First-principles data

- silver hafnium telluride (Ag4HfTe4) [I-42m, tetragonal]: r2SCAN+rVV10 max. phonon frequency 196 cm^-1, highest long-wavelength LO phonon frequency ωLO 195 cm^-1, average phonon wavenumber 101 cm^-1, Debye temperature θD from the average phonon frequency 194 K, width of the largest phonon bandgap 23 cm^-1, ZPVE 18.8 meV per atom